Crystal	System	Theory	Remark	Result
otherwise H-covered 4H-SiC(11-20)	band of the antisymmetric deformation of SiH3 bonded to C (the higher in wavenumber of 2 such; one mode per cell) at the reacting site after the step SiH4(g) → SiH3* + H* (at two bonded surface atoms (bare Si and bare C)), 1.1 nm² cell	r2SCAN+rVV10	not checked against measurements; the product may have lower forms	absolute IR intensity A per cell (E-field perpendicular to the surface) 0.5 km/mol
amorphous InGaZnO4 with 6.9 OH per nm²	band of the bend of OH bonded to two Zn (one mode per cell) at the reacting site before the step O-H* + AlMe3 → O-AlMe2* + CH4, 1.2 nm² cell	DFT-PBEsol	not checked against measurements; one small patch, and a learned potential made the glass; rough, from few k-points	absolute IR intensity A per cell (E ∥ surface, both directions summed) 150 km/mol